{"formula": "Fe in place of Ti paired with a vacancy of O at the 180° domain wall on (110) in tetragonal PbTiO3", "case": "with a and b clamped to SrTiO3, charge +1, defect at (0.5, 0.5, 0.5) and (0.5, 0.5, 0) of the non-polar parent's cell, one defect per 91 Å² of wall", "xc": "HSE06 on r²SCAN+rVV10 geometries", "remark": "not checked against measurements; the wall slides freely from some places; uncorrected for its images' field, which can attract the wall", "defect-to-DW binding energy (positive means attraction) [eV]": 0.201}
{"formula": "La(Hf) substitutional point defect at the 180° domain wall with (010) wall plane in FE orthorhombic Pca2_1 HfO2", "case": "with the tetragonal pattern reversed and the polar layers in register, which is locally Pbca, at +1% biaxial strain across the polar axis, charge -1, defect at (0, 0, 0) of the non-polar parent's cell, one defect per 53 Å² of wall", "xc": "HSE06 on r²SCAN+rVV10 geometries", "remark": "not checked against measurements; uncorrected for its images' field, which can attract the wall", "defect-to-DW binding energy (positive means attraction) [eV]": 0.090, "magnitude of ΔE between the domains on either side of the wall [eV]": 0.000}
{"formula": "interstitial O at a 180° DW on (100) in polar orthorhombic (Pca21) HfO2", "case": "DW with inverted tetragonal pattern and registered polar layers, defect charge -2, at (0, 0, 0.5) in non-polar parent-cell coordinates, wall area per defect 51 Å²", "xc": "HSE06 on r²SCAN+rVV10 geometries", "remark": "not checked against measurements; the interstitial leaves its cage as the wall passes; the defect changes its form as the wall passes; a layer can be half reversed, so the wall's places are only nominal; the extra O can hold its layer partly reversed; the wall slides freely from some places; uncorrected for its images' field, which can attract the wall", "defect-to-DW binding energy (positive means attraction) [eV]": 0.406}
{"formula": "O vacancy at the 180° domain wall on (11-20) in wurtzite ZnO", "case": "armchair inversion domain boundary, charge state 0, one defect per 116 Å² of wall area", "xc": "r²SCAN on r²SCAN+rVV10 geometries", "remark": "not checked against measurements", "defect-to-DW binding energy (positive means attraction) [eV]": 0.104, "magnitude of ΔE between the domains on either side of the wall [eV]": 0.000}
{"formula": "Sc_Ga at the 180° (11-20) domain wall in wurtzite GaN", "case": "armchair inversion domain boundary, charge state 0, one defect per 114 Å² of wall area", "xc": "r²SCAN on r²SCAN+rVV10 geometries", "remark": "not checked against measurements", "defect-to-DW binding energy (positive means attraction) [eV]": 0.112, "magnitude of ΔE between the domains on either side of the wall [eV]": 0.000}
{"formula": "polar orthorhombic Pca2₁ Hf0.5Zr0.5O2 with an O vacancy at the 180° domain wall on (010)", "case": "with the tetragonal pattern kept and the polar layers in register, cations ordered in planes that alternate along c, at -2% biaxial strain across the polar axis, charge 0, defect at (0.25, 0.75, 0.25) of the non-polar parent's cell, 3-fold O site, one defect per 53 Å² of wall", "xc": "r²SCAN+rVV10", "remark": "not checked against measurements", "defect-to-DW binding energy (positive means attraction) [eV]": 0.140, "magnitude of ΔE between the domains on either side of the wall [eV]": 0.038}
{"formula": "Si_Hf–V_O pair at the 180° (010) DW in polar o-phase HfO2 (Pca2_1)", "case": "wall: tetragonal pattern retained and polar layers in register, charge: 0, defect positions: (0, 0, 0) and (0.25, -0.25, 0.25) in nonpolar parent cell, site: O (CN 3), wall area per complex: 53 Å²", "xc": "PBEsol on r²SCAN+rVV10 geometries", "remark": "not checked against measurements; the defect partly reverses its neighbours; the wall slides freely from some places", "defect-to-DW binding energy (positive means attraction) [eV]": 0.796}
{"formula": "Mg_Zn + V_O complex at the (21-30)-plane 180° domain wall in wurtzite ZnO", "case": "IDB* inversion domain boundary, kinks every 2½ unit cells, wall step by motion of these kinks, defect charge 0, positions (0.333, 0.667, 0) and (-0.333, 0.333, 0) in units of the nonpolar parent's lattice vectors, 1 defect per 89 Å² of wall", "xc": "PBEsol on r²SCAN+rVV10 geometries", "remark": "not checked against measurements", "defect-to-DW binding energy (positive means attraction) [eV]": 0.171, "magnitude of ΔE between the domains on either side of the wall [eV]": 0.000}